First-principles data

With HSE06, we obtain for the (V_N–O_N) defect complex in wurtzite GaN (ground-state structure at each charge state q) (remark: not checked against measurements) a transition level above valence band (+1/0) of 2.56 eV, a pressure coefficient of the transition level's height above the valence band (+1/0) of -3 meV/GPa and a pressure coefficient of the transition level's depth below the conduction band (+1/0) of 41 meV/GPa.